| Compound | Symmetry | Case | Functional | Remark | Result |
|---|---|---|---|---|---|
| surface of dried amorphous SiO₂, with exposed Si atoms under strain and 1.4 free OH per square nanometre | - | C atom (bonded to H and 2 C; C-C 1.36 to 1.44 Å; one of 2 alike) of intact adsorbed MgCp2, adsorbed at an areal density of 0.69/nm² | HSE06 ΔSCF on r2SCAN+rVV10 geometries | its lab check passed, but had no case like this; one small patch, and a learned potential made the glass; the surface is metastable, as it has a lower form; partly dissociated, with a bond stretched by over 18%; at best metastable, as a reacted form is lower | C 1s binding energy (referenced to the vacuum level of the adsorbate-free surface, calibrated to one measured line) 290.79 eV |
| OH-functionalized Si(100)-(2×1) with one OH/H pair on each dimer, identically oriented throughout the row | - | reaction O-H* + O-SiH2(NEt2)* → (O)2SiH2* + HNEt2 (later ligand exchange; following O-H* + SiH2(NEt2)2 → O-SiH2(NEt2)* + HNEt2; the grafted Si is bonded to one O of the surface), 1.18 nm² surface cell | rev-vdW-DF2//r2SCAN+rVV10 | not checked against measurements; may be largely strain | ΔE_rxn (to separated products) 0.25 eV; energy change to the adsorbed products, before desorption -0.11 eV; energy of desorption of the volatile reaction product 0.36 eV |
| cubic diamond (C) | - | pair made of a substitutional Sn impurity and a C self-interstitial (Sn_C–Cᵢ), charge +1, Cs symmetry, atom: the defect's C, with 3 C as neighbours | DFT (r2SCAN) | the defect has a further local mode, which wasn't calculated | largest wavenumber from the one-atom partial Hessian (rest of the lattice frozen) 1596 cm⁻¹; Einstein wavenumber along the intermediate principal axis (all other atoms fixed) 1331 cm⁻¹; single-atom vibrational frequency in the softest direction with all other atoms frozen 503 cm⁻¹ |
| clean (110) surface of tungsten | - | band of the antisymmetric deformation of CH3 bonded to C (4 modes per cell) at the reacting site after the step Ru(dmbd)(CO)3 → Ru(dmbd)(CO)2* + CO* (dmbd = 2,3-dimethylbutadiene), 1.1 nm² supercell | r2SCAN+rVV10 | such values missed their lab check in r2SCAN+rVV10; the product may have lower forms | harmonic freq. (intensity-weighted avg.) 1476 cm⁻¹; harmonic vibrational frequency upon H-to-D isotopic substitution 1056 cm⁻¹ |
| h-BN | - | N-on-B antisite (N_B), at the measured lattice, charge -1, spin 1/2, about Cs symmetry, nucleus: N with 2 B at 1.38 Å, 2.19 Å from the atom with the most spin | hybrid DFT (HSE06) | a lower, rearranged state exists | isotropic part of the nitrogen-14 hyperfine tensor 50.1 MHz; ¹⁴N dipolar HFCC A_dip (A∥ = A_iso + 2A_dip) 9.14 MHz; Voronoi spin population of the atom 0.173 electrons; s-projected spin magnetization within the atom's PAW sphere 0.018 electrons; p-orbital spin population in the atom's PAW sphere 0.118 electrons |
| α-PdCl2(110) | - | reaction Pd* + DME(g) → Pd(DME)* (DME = 1,2-dimethoxyethane) at a top Pd atom (originally bonded to 4 Cl), 1.55 nm² cell | r2SCAN+rVV10 | not checked against measurements; a state may be metastable | energy change on ligand uptake 0.07 eV |
| bare Mo(110) | - | Mg atom (bonded to 4 C, and to 3 Mo of the surface) of intact adsorbed MgCp2, coverage 0.89 per nm² | PBEsol ΔSCF on r2SCAN+rVV10 geometries | not checked against measurements; partly dissociated, with a bond stretched by over 18% | core-level Mg 2p3/2 binding-energy shift (relative to Mg bonded to 10 C in gaseous MgCp2, after adding the adsorbate-free surface's work function) -2.05 eV |
| Rh | Fm3̄m | pair formed by an off-center F_Rh substitutional defect and an interstitial C atom, supercell: 108 sites, separation: 3.75 Å, shared host neighbors: none, Rh neighbors: 6 for C, 3 for F | RPBE on rescaled r2SCAN geometries | not checked against measurements; may include binding to the vacancy beside F | E_b (positive if bound) 0.257 eV |
| wurtzite AlN | P63mc | Li on Al's site, net spin 1 μB at charge -1 and 0 μB at charge -2 | hybrid DFT (HSE06) | - | ε(−/2−) − E_v 1.80 eV; E_c − ε(−/2−) 3.80 eV |
| gallium arsenide GaAs | - | pair made of a B dopant on a Ga site and a missing As atom (B_Ga–v_As), charge 0, spin 1/2, about Cs symmetry, nucleus: As with 4 Ga at 2.44 to 2.50 Å, 6.59 Å from the atom with the most spin, mean of 2 alike | PBEsol on HSE06 geometries | this charge is never the stable one; the isotropic part lacks core polarization; in a test radical the isotropic part was over 25% off the all-electron value | ⁷⁵As isotropic hyperfine coupling constant a_iso 65.1 MHz; axial component T of the As-75 hyperfine tensor (A∥ = a_iso + 2T) 1.39 MHz |
| the reaction Al(C2H5)Cl* → Al(C2H5)* + Cl* on Al/Cu-terminated θ-CuAl2(101) | - | - | optB88-vdW//rev-vdW-DF2 | this method puts whole depositions too far uphill | surface reaction energy ΔE, each adsorbate in its own cell 0.09 eV |
| reaction Ru(dmpd)2* → Ru(dmpd)* + dmpd* on Ru(10-11) | - | dmpd: 2,4-dimethylpentadienyl | harmonic transition-state theory on r2SCAN+rVV10//rev-vdW-DF2 | the same calculation in rev-vdW-DF2 missed its lab check on barriers; the path may rise further; only an estimate, as no saddle converged | lg(k_fwd/s⁻¹) at 200 °C 11.9; lg(k_fwd/s⁻¹) at 300 °C 12.1; lg(k_fwd/s⁻¹) at 400 °C 12.2; log10 of the site-normalized backward rate constant in s⁻¹ at unit coverages, 300 °C -25.5 |
| vapor-phase ligand metathesis of Ga(CH₃)₃ with SiF₄ giving Ga(CH₃)₂F and SiF₃CH₃ | - | - | r2SCAN-D4//ωB97X-D3(BJ) | not checked against measurements | activation enthalpy at 298 K relative to the separated reactants on the singlet surface 60.9 kJ mol⁻¹ |
| reaction of [Ge(C₂H₄NO₂)₂(OH)₂] with H₂O in water to give [Ge(C₂H₄NO₂)₂(OH)₃]⁻ and H⁺ | - | ligand, in any protonation state: glycinate | DLPNO-CCSD(T)/CBS//B3LYP-D4 plus ωB97M-V/SMD solvation with no outer waters and a literature proton hydration energy | the same calculation in ωB97M-V/SMD missed its lab check; the method's mean absolute error on like measurements is 4.4 log units | pKa (25 °C) 14.6 |
| (001) facet of monoclinic-phase HfO₂, fluorinated to 7.6 bridging F per nm² | - | F atom (bonded to C, and to Hf of the surface) of intact adsorbed CHF3, adsorbed at an areal density of 0.95/nm² | HSE06 ΔSCF on r2SCAN+rVV10 geometries | not checked against measurements; one of several forms of this termination; the surface is metastable, as it has a lower form | chemical shift ΔE_b of the fluorine 1s binding energy relative to fluorine bonded to carbon in CHF₃ vapour -0.66 eV |
| free-standing α-Al₂O₃ in the corundum structure (R3̄c, (011̄2) slab, thickness = 8 cation layers) | - | bare (2×2) cell, 1 La_Al per 97 Å², dopants in the cation layer beneath the outermost one, indexed on a 4.8 × 4.8 × 13.0 Å cell | LDA on r2SCAN+rVV10 geometries | the same calculation in r2SCAN+rVV10 missed its lab check | relative energy of La at this site vs. the film center (negative if more stable here) -1.009 eV per La |
| CH₃CH* fragmentation step giving CH₃* + CH* on a HfN(100) slab with an Hf/N mixed termination | - | - | optB88-vdW//rev-vdW-DF2 | not checked against measurements | surface reaction energy ΔE, each adsorbate in its own cell 0.26 eV |
| (0001) face of hexagonal-phase La₂O₃ after hydroxylation, with OH at an areal density of 10.0 nm⁻² | - | O atom (in AlClHO; bonded to H and Al; accepting an H bond from O) of the adsorbed product of the step O-AlMeCl* + H2O → O-AlCl(OH)* + CH4 (earlier: AlMe2Cl monomer binds at O-H and loses Me as CH4), adsorbed at an areal density of 0.83/nm² | PBEsol ΔSCF on r2SCAN+rVV10 geometries | not checked against measurements; one of several forms of this termination; the surface is metastable, as it has a lower form; the product may have lower forms; a little less sure, as it converged slowly | oxygen 1s core-electron binding energy shift (ΔCEBE) from O bonded to 2 H in gaseous H₂O -4.29 eV |
| a Ge vacancy near the interface of HfO2 on Ge(001) | - | 7.5 Å into the Ge from interface 1, the upper (001) face of Ge against HfO2, at a site bonded to 4 Ge | HISS | one site in one model; a nearby site is lower; a lower state of another sort isn't counted; not converged with the cell's size; the same calculation in HSE06 missed its lab check | effective correlation energy U_eff at charge state -1 0.15 eV |
| hydroxylated (111)-oriented MgO slab with 13.1 bridged OH groups per nm² | - | Cl atom (in Cl3Ti; bonded to Ti; accepting an H bond from O; Cl-Ti 2.29 Å; one of 2 alike) of the adsorbed product of the step O-H* + TiCl4 → O-TiCl3* + HCl, adsorbed at an areal density of 1.09/nm² | HSE06 ΔSCF on r2SCAN+rVV10 geometries | not checked against measurements; the product may have lower forms | chemical shift ΔE_b of the chlorine 2p3/2 binding energy relative to chlorine bonded to titanium in TiCl₄ vapour -5.01 eV |
| La-doped polar orthorhombic HfO₂ (Pca2₁) with La on 12.5% of cation sites and charge-compensating vacancies on 3.12% of O sites | - | 0% biaxial strain relative to the polar phase's (001) plane, lowest-energy orientation for this phase, one Hf₂₈La₄O₆₂ SQS cell | HSE06 on r2SCAN+rVV10 geometries | not checked against measurements | calculated electronic band gap (counting any defect levels) 5.45 eV |
| amorphous-phase GeSe₂ | - | reaction Se-Se + CH3OH → Se-OCH3 + H-Se of one molecule with one Se-Se bond, at a representative 2.34 Å bond whose attacked Se binds 1 Se and 1 Ge and whose leaving Se binds 1 Se and 1 Ge at 98° to the bond | transition-state theory on r2SCAN+rVV10 | not checked against measurements; a learned potential made the glass; other bonds change too; may be several orders of magnitude too high; counted from a lower form of the glass; no tunnelling or back reaction | log10 of the rate in s⁻¹, normalized per bond, at the equilibrium gas loading for 1 bar and 25 °C -24.9 |
| elementary step SiCl₄* → SiCl₃* + Cl* on CoSi(100) (Co/Si termination, CH₂CHCH₂ precoverage 3.4 nm⁻²) | - | 1.17 nm² surface supercell | harmonic transition-state theory on RPBE//rev-vdW-DF2 | the layer rearranges into a higher form than its reference, and a lower one may exist; may be too fast, as any rise to the separated fragments isn't counted | log10 of the probability of reaction per impinging gas molecule at 300 °C, provided the layer does not block it -23.6 |
| amorphous 2:1:2 indium-gallium-zinc oxide | - | In atom (bonded to 5 O; 3.99 Å from the defect) at interstitial H (charge +1; as a hydroxyl; nearest metals Zn at 2.5 Å, In at 2.6 Å, In at 2.7 Å, Zn at 2.9 Å and In at 3.1 Å) | DFT (r2SCAN) | such values missed their lab check, which had only other elements; a learned potential made the glass | QCC C_Q for In-115 -202 MHz; EFG asymmetry parameter η 0.74 |
| adlayer of EtCp on Al-terminated Ni2Al3(10-11) | - | 1.21 nm² surface supercell | rev-vdW-DF2 | - | Φ at 0.8 adsorbates per nm² 3.69 eV; average Bader charge per adsorbate at a coverage of 0.8 nm⁻² -1.93 e; Φ at 1.7 adsorbates per nm² 3.59 eV; average Bader charge per adsorbate at a coverage of 1.7 nm⁻² -1.91 e; Φ at 2.5 adsorbates per nm² 3.44 eV; average Bader charge per adsorbate at a coverage of 2.5 nm⁻² -1.60 e |
| monoclinic ZrO₂ | P2₁/c | pair made of a Cl dopant on an O site and a La dopant on a Zr site (Cl_O–La_Zr), lowest-energy configuration for each charge state | hybrid DFT (HSE06) | it may have changed its form; not checked against measurements | formation enthalpy change of the defect in charge state +2 with -2% equibiaxial strain in the (001) plane, Fermi energy at the valence-band edge 452 meV |
| the reaction Ni(CH2CHCH2)2* → Ni(CH2CHCH2)(CH2CCH2)* + H* on Si-terminated NiSi2(111) precovered with 5.2 CH2CHCH2 per nm² | - | 1.15 nm² cell | RPBE//rev-vdW-DF2 | the layer has a lower arrangement that the search missed; the surface itself rearranges; the search may have missed a lower arrangement of the layer; it binds differently on the clean surface | ΔΔE_TS (covered − clean, each vs. gas phase) 4.19 eV |
| cluster of 5 Pd atoms on the bare RuAl(110) surface | - | most stable of the structures adsorbed flat | DFT (PBEsol) | - | smallest Pd-Pd separation within the cluster 2.79 angstrom; shortest distance to a surface Al atom 2.38 angstrom; Bader net charge on the supported cluster (positive = electron-deficient) -2.73 e; cluster net spin magnetic moment from Hirshfeld analysis 0.0 μB; adhesion energy relative to the free cluster frozen in its supported geometry (positive = bound) 14.71 eV |
| gaseous SO2Cl | - | name: chlorodioxosulfur | binary-encounter-Bethe (BEB) theory on G0W0 levels//ωB97X-D3(BJ) | not checked against measurements | total electron impact ionisation cross-section at 100 eV 8.66 Å²; total electron impact ionisation cross-section at 200 eV 7.19 Å²; total electron impact ionisation cross-section at 500 eV 4.36 Å²; total electron impact ionisation cross-section at 1000 eV 2.67 Å² |
| metal-ferroelectric-metal stack of (001)-oriented P4mm PbZr₀.₅Ti₀.₅O₃ and Au(001) electrodes at zero bias | - | 17 cation planes, (Zr,Ti)O₂ outer planes, ordered alloy, electrodes of fcc Au strained to the film lattice, abrupt interfaces and one polar domain | RPBE on r2SCAN+rVV10 geometries | the same calculation in HSE06 missed its lab check; sensitive to the k-mesh | electron SBH at the interface on the tail side of the polarization vector 1.81 eV; electron Schottky barrier height with polarization pointing toward the interface 0.65 eV; p-type Schottky barrier with polarisation pointing away from the interface 0.70 eV; hole barrier height for polarization directed toward the interface 1.86 eV |
| the aqueous cleavage of the In-N bond of In(OH)F(H2O)-NHIn(OH)2(H2O) (a cluster model of InN) by water | - | 3 further explicit waters, in pure water, hydrolysis | LC-ωPBE-D3(BJ)/SMD//B3LYP-D4 | this method missed its lab check; the metal has fewer neighbors than in many solids, so may react far more easily than its film; the metal may hold too few waters; ωB97M-V's barriers on metals are below measured ones; forms with a further bridge, which can be much lower, were left out | Gibbs energy of activation at 25 °C taken as the largest increase from the reactants or any preceding minimum 63.9 kJ mol⁻¹; log10 of the Eyring rate constant per bond (s⁻¹) in pure water at 25 °C 1.6 |
| the gas-phase dissociation La(OH)(OEt)2⁻ → La(OH)(OEt)⁻ + OEt | - | - | ωB97M-V//ωB97X-D3(BJ) | not checked against measurements; a structure keeps a stray imaginary mode | energy of dissociation at 0 K 4.35 eV |